Calculated properties

| Crystal | Case | Functional | Remark | log10 of the relative uptake rate on Cu(111) versus SiO₂ at 150 °C | log10 of the relative uptake rate on Cu(111) versus SiO₂ at 250 °C | log10 of the relative uptake rate on Cu(111) versus SiO₂ at 350 °C |
|---|---|---|---|---|---|---|
| bare Cu(111) surface relative to amorphous SiO₂ with 4.1 OH nm⁻² | initial uptake of tetrakis(ethylmethylamido)hafnium after the inhibitor bis(dimethylamino)dimethylsilane (100 Pa; a full layer wherever it stays), p_precursor = 10 Pa | transition-state theory on optB88-vdW//r²SCAN+rVV10 (no better than guessing on published processes) | r2SCAN+rVV10 missed its lab check on sticking probabilities; first steps on ideal surfaces, not a film's selectivity; one patch of a glass that a learned potential made; the slab has a lower form; this approach missed its lab check on selectivity; uptake on Cu(111) may be too high; uptake on SiO2 is rough | 8.4 | 9.1 | 9.2 |